DFT results

When the Al vacancy in aluminum vanadium oxide AlVO4 [P-1] (site 2i at 0.46 0.38 0.71, in the growth that favours it most) is calculated with r²SCAN with HSE06 band edges (remark: further charges may be stable), the formation energy E_f of the defect with charge +3 for a Fermi level at the top of the valence band is 4.54 eV, the formation energy E_f of the defect with charge +2 for a Fermi level at the top of the valence band is 4.34 eV, the formation energy E_f of the defect with charge +1 for a Fermi level at the top of the valence band is 4.51 eV, the formation energy E_f of the defect with charge 0 for a Fermi level at the top of the valence band is 5.33 eV, the formation energy E_f of the defect with charge -1 for a Fermi level at the top of the valence band is 7.07 eV and the formation energy E_f of the defect with charge -2 for a Fermi level at the top of the valence band is 9.12 eV. When a Te-on-Al antisite in gallium aluminum telluride GaAlTe3 [Cc] (in the growth that favours it most) is calculated with r²SCAN+rVV10 with HSE06 band edges (remark: further charges may be stable), the formation energy E_f of the defect with charge +2 for a Fermi level at the top of the valence band is 1.51 eV, the formation energy E_f of the defect with charge +1 for a Fermi level at the top of the valence band is 1.09 eV, the formation energy E_f of the defect with charge 0 for a Fermi level at the top of the valence band is 1.41 eV, the formation energy E_f of the defect with charge -1 for a Fermi level at the top of the valence band is 2.05 eV, the formation energy E_f of the defect with charge -2 for a Fermi level at the top of the valence band is 3.41 eV and the formation energy E_f of the defect with charge -3 for a Fermi level at the top of the valence band is 4.76 eV. When Al at the Mg position in MgTeO4 [P2/c] (in equilibrium with the phases into which the crystal would decompose) is calculated with r²SCAN with HSE06 band edges (remark: further charges may be stable), the formation energy E_f of the defect with charge +1 for a Fermi level at the top of the valence band is -1.53 eV. When O at the As position in MgSiAsP [I212121] (in the growth that favours it most) is calculated with r²SCAN with HSE06 band edges, the formation energy E_f of the defect with charge +1 for a Fermi level at the top of the valence band is 1.29 eV, the formation energy E_f of the defect with charge 0 for a Fermi level at the top of the valence band is 2.28 eV and the formation energy E_f of the defect with charge -1 for a Fermi level at the top of the valence band is 3.58 eV. When the Mg vacancy in Cd3Mg2TeS4 [I-4m2] (in the growth that favours it most) is calculated with r²SCAN+rVV10 with HSE06 band edges (remark: further charges may be stable), the formation energy E_f of the defect with charge -1 for a Fermi level at the top of the valence band is 2.86 eV and the formation energy E_f of the defect with charge -2 for a Fermi level at the top of the valence band is 3.40 eV. We ran r²SCAN with HSE06 band edges on Sb on Sn's site in Al4SnO7 [Pmn21] (in the growth that favours it most) (remark: further charges may be stable) and found that its formation energy E_f of the defect with charge +1 for a Fermi level at the top of the valence band is -0.84 eV, its formation energy E_f of the defect with charge 0 for a Fermi level at the top of the valence band is 2.25 eV and its formation energy E_f of the defect with charge -1 for a Fermi level at the top of the valence band is 6.00 eV. When the Al vacancy in aluminum telluride Al2Te5 [C2/m] (in the growth that favours it most) is calculated with r²SCAN+rVV10 with HSE06 band edges (remark: further charges may be stable), the formation energy E_f of the defect with charge +3 for a Fermi level at the top of the valence band is 0.96 eV, the formation energy E_f of the defect with charge +2 for a Fermi level at the top of the valence band is 0.88 eV, the formation energy E_f of the defect with charge +1 for a Fermi level at the top of the valence band is 0.54 eV, the formation energy E_f of the defect with charge -1 for a Fermi level at the top of the valence band is 1.61 eV, the formation energy E_f of the defect with charge -2 for a Fermi level at the top of the valence band is 2.12 eV and the formation energy E_f of the defect with charge -3 for a Fermi level at the top of the valence band is 3.12 eV. We ran r²SCAN with HSE06 band edges on an interstitial Pd atom in polar orthorhombic HfO2 [Pca21] (in the growth that favours it most) (remark: further charges may be stable) and found that its formation energy E_f of the defect with charge -2 for a Fermi level at the top of the valence band is 14.96 eV, its formation energy E_f of the defect with charge -3 for a Fermi level at the top of the valence band is 20.18 eV and its formation energy E_f of the defect with charge -4 for a Fermi level at the top of the valence band is 25.93 eV. We ran r²SCAN with HSE06 band edges on F at the S position in Cu2AgSbS4 [I-42m] (in the growth that favours it most) and found that its formation energy E_f of the defect with charge -1 for a Fermi level at the top of the valence band is 1.49 eV. We ran r²SCAN with HSE06 band edges on Zr at the Nd position in Mo4Nd2TlLiO16 [C2/c] (in the growth that favours it most) (remark: further charges may be stable) and found that its formation energy E_f of the defect with charge +1 for a Fermi level at the top of the valence band is -1.14 eV and its formation energy E_f of the defect with charge 0 for a Fermi level at the top of the valence band is 1.84 eV. We ran r²SCAN with HSE06 band edges on the H vacancy in potassium lithium aluminum hydride K2LiAlH6 [R-3m] (site 18h at 0.14 0.86 0.46, in equilibrium with the phases into which the crystal would decompose) and found that its formation energy E_f of the defect with charge +1 for a Fermi level at the top of the valence band is -1.54 eV, its formation energy E_f of the defect with charge 0 for a Fermi level at the top of the valence band is 0.94 eV and its formation energy E_f of the defect with charge -1 for a Fermi level at the top of the valence band is 4.67 eV. When Mg vacancy in MgCd2ZnSe4 [I-4] (in the growth that favours it most) is calculated with r²SCAN+rVV10 with HSE06 band edges (remark: further charges may be stable), the formation energy E_f of the defect with charge +4 for a Fermi level at the top of the valence band is 1.99 eV, the formation energy E_f of the defect with charge +3 for a Fermi level at the top of the valence band is 1.42 eV, the formation energy E_f of the defect with charge +2 for a Fermi level at the top of the valence band is 1.31 eV, the formation energy E_f of the defect with charge 0 for a Fermi level at the top of the valence band is 2.27 eV, the formation energy E_f of the defect with charge -1 for a Fermi level at the top of the valence band is 2.73 eV and the formation energy E_f of the defect with charge -2 for a Fermi level at the top of the valence band is 3.96 eV. When an interstitial H atom in rhombohedral GaLaO3 (in the growth that favours it most) is calculated with r²SCAN with HSE06 band edges, the formation energy E_f of the defect with charge +1 for a Fermi level at the top of the valence band is -1.17 eV and the formation energy E_f of the defect with charge -1 for a Fermi level at the top of the valence band is 7.01 eV. We ran r²SCAN with HSE06 band edges on F on O's site in AlTaO4 [I41md] (site 8b at 0 0.2 0.25, in the growth that favours it most) (remark: further charges may be stable) and found that its formation energy E_f of the defect with charge +1 for a Fermi level at the top of the valence band is -3.03 eV and its formation energy E_f of the defect with charge 0 for a Fermi level at the top of the valence band is 0.49 eV. When Sr at the Ag position in yttrium silver telluride YAgTe2 [P-421m] (in the growth that favours it most) is calculated with r²SCAN+rVV10 with HSE06 band edges, the formation energy E_f of the defect with charge +1 for a Fermi level at the top of the valence band is 1.06 eV, the formation energy E_f of the defect with charge 0 for a Fermi level at the top of the valence band is 2.48 eV and the formation energy E_f of the defect with charge -1 for a Fermi level at the top of the valence band is 4.34 eV. When N at the S position in Ag4P2S7 [C2/c] (site 4e at 0 -0.0 0.25, in the growth that favours it most) is calculated with r²SCAN with HSE06 band edges, the formation energy E_f of the defect with charge 0 for a Fermi level at the top of the valence band is 1.83 eV and the formation energy E_f of the defect with charge -1 for a Fermi level at the top of the valence band is 1.98 eV. When Tl on Pb's site in PbTi3O7 [P21/m] (in the growth that favours it most) is calculated with r²SCAN with HSE06 band edges, the formation energy E_f of the defect with charge +1 for a Fermi level at the top of the valence band is -0.54 eV, the formation energy E_f of the defect with charge 0 for a Fermi level at the top of the valence band is 0.94 eV and the formation energy E_f of the defect with charge -1 for a Fermi level at the top of the valence band is 2.11 eV. When the Be vacancy in cadmium beryllium sulfide CdBeS2 [I-42d] (in the growth that favours it most) is calculated with r²SCAN with HSE06 band edges, the formation energy E_f of the defect with charge +4 for a Fermi level at the top of the valence band is 0.93 eV, the formation energy E_f of the defect with charge +3 for a Fermi level at the top of the valence band is 0.94 eV, the formation energy E_f of the defect with charge +2 for a Fermi level at the top of the valence band is 0.79 eV, the formation energy E_f of the defect with charge +1 for a Fermi level at the top of the valence band is 1.64 eV, the formation energy E_f of the defect with charge 0 for a Fermi level at the top of the valence band is 2.24 eV and the formation energy E_f of the defect with charge -1 for a Fermi level at the top of the valence band is 3.37 eV. We ran r²SCAN+rVV10 with HSE06 band edges on Li at the Zn position in copper zinc aluminum telluride CuZn2AlTe4 [I-42m] (in the growth that favours it most) and found that its formation energy E_f of the defect with charge 0 for a Fermi level at the top of the valence band is 0.81 eV and its formation energy E_f of the defect with charge -1 for a Fermi level at the top of the valence band is 0.87 eV. We ran r²SCAN with HSE06 band edges on the Ca vacancy in zircon-type CrCaO4 (in the growth that favours it most) and found that its formation energy E_f of the defect with charge -1 for a Fermi level at the top of the valence band is 6.30 eV and its formation energy E_f of the defect with charge -2 for a Fermi level at the top of the valence band is 8.26 eV. When Sc vacancy in pyrochlore Sc2Si2O7 [Fd-3m] (in the growth that favours it most) is calculated with r²SCAN with HSE06 band edges, the formation energy E_f of the defect with charge +1 for a Fermi level at the top of the valence band is 5.50 eV, the formation energy E_f of the defect with charge -2 for a Fermi level at the top of the valence band is 6.83 eV and the formation energy E_f of the defect with charge -3 for a Fermi level at the top of the valence band is 8.40 eV. When Sn at the Bi position in thallium bismuth sulfide TlBiS2 [R-3m] (in the growth that favours it most) is calculated with r²SCAN+rVV10 with HSE06 band edges, the formation energy E_f of the defect with charge +2 for a Fermi level at the top of the valence band is 0.26 eV, the formation energy E_f of the defect with charge +1 for a Fermi level at the top of the valence band is -0.28 eV, the formation energy E_f of the defect with charge 0 for a Fermi level at the top of the valence band is 0.45 eV and the formation energy E_f of the defect with charge -1 for a Fermi level at the top of the valence band is 0.82 eV. When Li at the Mg position in MgGeP2 [I-42d] (in the growth that favours it most) is calculated with r²SCAN with HSE06 band edges (remark: further charges may be stable), the formation energy E_f of the defect with charge +2 for a Fermi level at the top of the valence band is 2.41 eV, the formation energy E_f of the defect with charge +1 for a Fermi level at the top of the valence band is 1.96 eV, the formation energy E_f of the defect with charge 0 for a Fermi level at the top of the valence band is 1.65 eV and the formation energy E_f of the defect with charge -1 for a Fermi level at the top of the valence band is 1.77 eV. When I on O's site in NdBi2O4I [P4/mmm] (in the growth that favours it most) is calculated with r²SCAN with HSE06 band edges, the formation energy E_f of the defect with charge +1 for a Fermi level at the top of the valence band is 2.93 eV and the formation energy E_f of the defect with charge 0 for a Fermi level at the top of the valence band is 4.97 eV.